Computed values

Q: What does r2SCAN meta-GGA give for a (0001)-oriented Pt6Ni5 surface (space group No. 166)?
A: The surface formation energy is 1.12 J/m^2.

Q: What does r2SCAN+rVV10 give for a (0001)-oriented Y3CsTe4 surface (space group No. 166) (another cut of the same face)?
A: The surface formation energy is 0.60 J/m^2.